Calculated properties

[r²SCAN] ruthenium monoaluminide in Pm-3m, Fe substituting for Al at the (110) antiphase boundary, displacement vector 1/2[1-11], after lateral displacement from the ideal structure: dNN(Fe), site closest to fault plane = 2.54 Å, Fe nearest-neighbour distance far from the fault plane = 2.557 Å, relaxation volume far from the fault = -1.0 Å3
[DFT-LDA] wurtzite GaN with 8.33% Li and 8.33% Nb on the cation sublattice, no applied stress, one SQS realization with cell contents Ga40Li4Nb4N48 (remark: the same calculation in r2SCAN+rVV10 missed its lab check): high-frequency relative permittivity ε∞ perpendicular to c = 6.45, optical dielectric constant along the c-axis = 6.90
[r²SCAN] heavily Sn-doped Si3Ge (P-4m2) with 2.08% substitution on the Ge sublattice (2.5×10²⁰ cm⁻³), periodically doped ordered alloy, neutral impurities, r2SCAN cell parameters from before doping, excluding SOC (remark: not checked against measurements): energy of the conduction valley at 0.33 of the way from Γ to Z relative to the band edge (undoped host) = 0.189 eV, change on doping in the energy of the conduction valley at 0.33 of the way from Γ to Z relative to the band edge = 0.001 eV
[optB88-vdW//rev-vdW-DF2] N2H4* decomposition to NH2NH* and H* on the (111) face of rhodium carrying 1.9 acetylacetonate groups per square nanometer, 1.57 nm² cell, acac: acetylacetonate (remark: the same calculation in rev-vdW-DF2 missed its lab check on clean surfaces' barriers; the barrier may be too high, as the path starts above the reactants' lowest state; any barrier to entering the layer is left out): transition-state energy relative to the gas-phase reactant = -0.72 eV
[HSE06 on r2SCAN geometries] underdense amorphous InGaZnO4 of density 4.75 g/cm³, O atom (bonded to 2 Ga and 1 Zn; 2.74 Å from the defect) at interstitial H (charge -1; as a hydroxyl; nearest metals Zn at 2.5 Å, In at 2.8 Å, Ga at 2.9 Å, In at 2.9 Å and Ga at 3.5 Å) (remark: such values missed their lab check; a learned potential made the glass; it may ionize in a larger cell; metals trap two of the electrons, and in HSE06 such forms are almost never as stable as charge +1; includes a lasting rearrangement of the glass): ¹⁷O quadrupolar coupling constant C_Q = 5.59 MHz
[HSE] hafnium dioxide in Pca21, tantalum on the hafnium site, lowest-energy structure taken separately for each charge (remark: the supercell may bias an open shell's anisotropy; not checked against measurements): (+1/0) charge transition level above the VBM at -1.5% hydrostatic volume change = 4.708 eV, (+1/0) charge transition level above the VBM at +1.5% hydrostatic volume change = 4.647 eV, (+1/0) charge transition level above the VBM at -2% biaxial strain in the (001) plane = 4.682 eV, (+1/0) charge transition level above the VBM at +2% biaxial strain in the (001) plane = 4.663 eV, defect level E(+1/0) − Ev, uniaxially stressed along [100] to -1% strain = 4.635 eV, defect level E(+1/0) − Ev, uniaxially stressed along [100] to +1% strain = 4.694 eV
[harmonic transition-state theory on rev-vdW-DF2] *Al(CH3)3I → *Al(CH3)3 + *I on Al3Ta(110) (Al-terminated) (remark: this method missed its lab check on barriers; only an estimate, as no saddle converged): lg(k_fwd/s⁻¹) at 200 °C = 11.2, lg(k_fwd/s⁻¹) at 300 °C = 11.7, lg(k_fwd/s⁻¹) at 400 °C = 12.0, log10 of the reverse rate coefficient in s⁻¹ per surface site at 300 °C, for unit coverages of the reacting species = 8.3
[r2SCAN+rVV10] 2×1-reconstructed Si0.5Ge0.5(100) surface, one H per dimer atom, etch step F2(g) → F (on a further Si) + F (on the site's own Si and its neighbour Ge), with the surface's Si-Ge (the named bond) parted (the first reaction of F2 near the Si-Ge dimer bond of (*Ge)(*GeH)(*Si)SiH), initial Si site coordination: 1 H at 1.49 Å + 1 Si at 2.36 Å + 2 Ge at 2.40/2.45 Å, A_cell = 1.22 nm² (remark: this method missed its lab check on barriers; another bond may react more easily; no saddle was found; one random arrangement of the alloy): activation energy from the initial state = 0.00 eV